Computed values

When the reaction CH3OH* + F* → CH3O* + HF* on Mo(110) precovered with 7.1 F per nm² (1.12 nm² cell) is calculated with r2SCAN+rVV10//rev-vdW-DF2 (remark: the same calculation in rev-vdW-DF2 missed its lab check on clean surfaces' barriers; the layer rearranges into a higher form than its reference, and a lower one may exist; an adsorbed state may be short-lived), the reverse activation barrier from the separately adsorbed products is 0.54 eV.